Simulation summary

With r²SCAN+rVV10, we obtain for a vacuum-separated Hf0.5Zr0.5O2 (011) slab containing 8 cation planes and constructed from the non-centrosymmetric orthorhombic structure (space group Pca2_1) (polarization along the c axis, alternating Hf/Zr layers, bare surfaces) (remark: not checked against measurements) a bulk energy of the parent phase with respect to monoclinic P21/c bulk of 38.7 meV per cation.